Simulation summary

r²SCAN with semicore states run on amorphous InGaZnO4 quenched at 270 K/ps, Ga atom (bonded to 4 O at 1.80 to 1.88 Å), no defects, quench #2 (remark: such values missed their lab check; a learned potential made the glass) finished: quadrupole coupling C_Q of ⁷¹Ga = 14.9 MHz